DFT results

LAK gives NaCdPbSb in F-43m an enthalpy of formation of -0.10 eV/atom.
PBEsol predicts that orthorhombic FePdNi in Cmcm, #63 has an enthalpy of formation of -0.03 eV/atom.
PBEsol predicts that tetragonal RuPtPdNi5 in P4/mmm, #123 has an enthalpy of formation of 0.05 eV/atom.
r2SCAN gives monoclinic Zr4Te5S in C2/m, #12 an enthalpy of formation of -1.19 eV/atom.